Simulation summary

gallium nitride, (As_{N}–F_{N}) defect complex, charge +1, spin 1/2, about C1 symmetry, nucleus: Ga with 3 N at 1.92 to 1.94 Å, 2.9 Å from the atom with the most spin
functional: PBEsol on HSE06 geometries
remark: this charge is never the stable one; the isotropic part lacks core polarization
isotropic hyperfine parameter a(⁶⁹Ga): 369 MHz
Ga-69 dipolar hyperfine constant A_dip (A∥ = A_iso + 2A_dip): 38.4 MHz